First-principles data

When AuCrSnTe5 in Pm is calculated with r2SCAN+rVV10, the maximum local magnetic moment is 3.14 Bohr magnetons, the saturation magnetic polarisation Js is 0.00 T, the absolute value of the spin polarization at EF is 0.00 % and the energy of the lowest non-ferromagnetic order relative to the ferromagnetic state is -41 meV per magnetic atom.
We ran r2SCAN+U on MgMnScO4 in C2/c and found that its maximum local magnetic moment is 3.34 Bohr magnetons, its saturation magnetic polarisation Js is 0.00 T and its energy of the lowest non-ferromagnetic order relative to the ferromagnetic state is -29 meV per magnetic atom.
We ran r2SCAN on CrFeP in P-62m and found that its maximum local magnetic moment is 2.69 Bohr magnetons, its saturation magnetic polarisation Js is 0.00 T, its absolute value of the spin polarization at EF is 0.00 % and its energy of the lowest non-ferromagnetic order relative to the ferromagnetic state is -85 meV per magnetic atom.
When MnTiN in P4/nmm is calculated with r2SCAN, the maximum local magnetic moment is 2.97 Bohr magnetons, the saturation magnetic polarisation Js is 0.00 T, the absolute value of the spin polarization at EF is 0.00 % and the energy of the lowest non-ferromagnetic order relative to the ferromagnetic state is -80.1 meV per magnetic atom.